Computed values

Crystal  Space group  Case  experiment  Functional  Remark  Result
tetragonal RuCoNiAl3  P4mm, #99  biaxially strained by -1% in the (110) plane  -  hybrid DFT (HSE06)  -  lowest optical phonon at the zone centre (negative if imaginary) 137.8 cm⁻¹
KGaSnS4  I-4  +0.75% biaxial strain in the (001) plane  -  DFT (r2SCAN)  -  energy relative to the unstrained cell 0.432 meV/atom; mean in-plane stress, positive in tension 0.324 GPa
rhombohedral NbN  R3m, #160  -  -  DFT (r2SCAN)  -  resistivity times mean free path, ρλ (in the basal plane) 12.61 10⁻¹⁶ Ω m²; resistivity times mean free path, ρλ (along c) 32.38 10⁻¹⁶ Ω m²
tetragonal CaSc2Cu3  P4/mmm, #123  -  -  hybrid DFT (HSE06)  -  formation energy -0.17 eV per atom
rhombohedral ordered Bi2S0.5Se1.5Te  R3m, #160  -  -  r2SCAN+D4  -  theoretical smallest direct gap 0.888 eV
WVGe2Si2  Cm  -  -  hybrid DFT (HSE06)  -  theoretical band gap 0.00 eV
AuPbAs  R3m  -  -  DFT (PBEsol)  -  shear modulus (Hill average) 12.89 GPa; Young's modulus (Hill average) 34.78 GPa; elastic constant C11 42.78 GPa; elastic constant C12 15.54 GPa; elastic constant C13 31.06 GPa; elastic constant C33 188.5 GPa
cubic MnTiF6  Fm-3m, #225  -  -  hybrid DFT (HSE06)  -  largest spin moment on one atom 4.475 μB
hexagonal LuPt2Al3  P6/mmm, #191  -  -  SOGGA  -  formation energy -0.94 eV per atom
YNi2Si2  I4/mmm  +1% biaxial strain in the (110) plane  -  DFT (PBEsol)  -  theoretical band gap 0.00 eV
γ-GaSe  -  strained +1.5% in shear between [11-20] and [1-100]  unstrained GaSe (γ, R3m): highest zone-centre phonon = 307.4 cm⁻¹ (single crystal, 298 K, A1 mode, Raman scattering)  r2SCAN+D3(BJ)  without LO-TO splitting  highest zone-center phonon frequency 310 cm⁻¹
NiCo2Pt  P4/mmm  -  -  DFT-LDA  -  formation energy -0.03 eV per atom